Q: What does DFT (r2SCAN) give for Ge5Si3 (Pmm2, No. 25)?
A: The lattice constant a is 3.945 Å, the lattice constant b is 7.893 Å and the lattice constant c is 5.567 Å.

Task: estimate the DFT-PBEsol result for GeSi3 (P-4m2, No. 115).
Answer: lattice constant a 3.887 Å, lattice constant c 5.496 Å, density 3.137 g/cm³, mean distance to the nearest neighbour 2.371 Å and mean distance from Ge to its 4 nearest neighbours 2.398 Å

Task: estimate the DFT-PBE result for nitrogen on the oxygen site (N_O) (site 2 of 2) in BaCaW2O8 (C2, No. 5) (on 1 of 16 sublattice sites).
Answer: lattice constant a 7.767 Å, lattice constant b 12.27 Å, lattice constant c 5.480 Å, mean distance from the doped site to its nearest neighbour 1.866 Å and change in volume per atom 0.937 %

Task: estimate the DFT (r2SCAN) result for Sn substituting for Ga (site 1 of 3) in Cu4InGa3O8 (P2/m) (1 in 6).
Answer: lattice constant a 5.391 Å, lattice constant b 3.095 Å, lattice constant c 11.54 Å, mean distance from the doped site to its 6 nearest neighbours 2.110 Å and change in volume per atom 3.932 %

Task: estimate the DFT-PBE result for ScCuOS (Pmm2, No. 25).
Answer: lattice constant a 3.742 Å, lattice constant b 4.070 Å and lattice constant c 3.956 Å

Task: estimate the DFT-PBEsol result for carbon on the nitrogen site (C_N) (next to 2 Hf and 4 Ti) in HfTiN2 (P4/mmm, No. 123) (25% C substitution).
Answer: lattice constant a 3.098 Å, lattice constant c 4.418 Å, mean distance from the doped site to its 6 nearest neighbours 2.195 Å and change in volume per atom 1.497 %

Task: estimate the DFT-PBE result for a 2D sheet of TaS2.
Answer: lattice constant a 3.340 Å and height between the outermost atoms 3.127 Å

Q: What does DFT-PBEsol give for BVS4 (I-4)?
A: The lattice constant a is 5.057 Å, the lattice constant c is 9.088 Å, the density is 2.715 g/cm³, the mean distance to the nearest neighbour is 1.964 Å and the shortest distance between two atoms is 1.926 Å.